Computed values

[HSE] Mg₄P₂Te (Fd3̄m): calculated band gap Eg = 2.21 eV
[HSE] defect stannite HgIn₂Te₄: calculated band gap Eg = 1.20 eV; vs observed: band gap 0.9 eV (defect stannite, single crystal, 300 K, direct, E perpendicular to c, electroreflectance)
[HSE] BaAgSF (P4/nmm): calculated band gap Eg = 2.52 eV
[HSE] TlAgPdBr₆ (R3): calculated band gap Eg = 0.83 eV